Crystal  Space group  System  Method  Remark  Result
CuAu-I ordered InGaAs₂  P4̄m2  vacancy–vacancy defect pair (V_{In}–V_{As}), ordered alloy phase  HSE06  -  total spin moment for q = +1 1 μ_B; total spin moment for q = 0 0 μ_B
CrSnO₄  Cmmm  -  r2SCAN  -  magnetization 0.36 T; spin polarization at EF 100 %
CaAl2Si2-type BaMg2As2  P-3m1  interstitial As  r2SCAN+rVV10 with HSE06 band edges  further charges may be stable  E(2+/3+) - E_VBM 0.26 eV; E_CBM - E(2+/3+) 1.41 eV; E(+/2+) - E_VBM 0.42 eV; E_CBM - E(+/2+) 1.25 eV; E(0/+) - E_VBM 0.91 eV; E_CBM - E(0/+) 0.76 eV
zircon (ZrSiO₄)  -  native Si interstitial (Siᵢ)  r2SCAN with HSE06 band edges  -  E(4−/2−) - E_VBM 5.94 eV; E_CBM - E(4−/2−) 0.51 eV
Y₂NiRu  P4/mmm  (100)-oriented surface, top layer a half layer of NiRu, then 2 Y  r2SCAN  -  direction-averaged surface stress (tensile positive) -0.3 N/m
Al₀.₈₆₇Co₀.₁₃₃P  F4̄3m  randomly substituted solid solution  r2SCAN  Its Co was calculated without spin, though such an ion may have a moment. In our three tests the state with spin was the lower, so these values may be a wrong state's  atomic volume 19.8 Å^3/atom
orthorhombic ZnTa₂O₆  -  Mn substituting for Zn (Mn_{Zn})  r2SCAN with HSE06 band edges  -  number of unpaired spins in charge state +3 2; number of unpaired spins in charge state +2 3; number of unpaired spins in charge state +1 4; number of unpaired spins in charge state 0 5
4M-YSeF  -  native Y interstitial (Yᵢ)  r2SCAN with HSE06 band edges  -  E(−/0) - E_VBM 3.01 eV; E_CBM - E(−/0) 0.04 eV; E(2−/−) - E_VBM 3.05 eV; E_CBM - E(2−/−) 0.00 eV
NiPtSe₄  P2/m  -  r2SCAN+rVV10  -  calculated bandgap in the monolayer limit 0.44 eV; calculated smallest direct gap of the isolated layer 0.85 eV; calculated energy gap of an isolated layer including spin–orbit effects 0.25 eV
BaSr5Te6  C2/m  (10-1) surface, ending in BaSr5Te6 over BaSr5Te6, from the bulk band edges  HSE06  -  ionization energy 4.85 eV
InSbS₃  Pnma  S antisite on the In site (S_{In})  r2SCAN+rVV10 with HSE06 band edges  -  luminescence band width at room temperature for capture of a hole by the defect with charge 0 0.48 eV
rhombohedral InSe  -  As substituting for Se (As_{Se}), lattice site 3a (0 0 0.28), growth environment most favourable for its incorporation  r2SCAN+rVV10 with HSE06 band edges  -  formation energy for EF in the middle of the band gap 0.79 eV